Calculated properties

H₄P₂O₇ (solvent: water), singlet, closed by a hydrogen bond from an acidic OH to another of its oxygens, protonated at phosphoryl O ×4; ligand, in any protonation state: pyrophosphate by ωB97M-V/SMD//B3LYP-D4 with no outer waters => most negative donor-atom IAO charge -1.05 e, partial charge on the most positive H atom from intrinsic atomic orbital analysis 0.456 e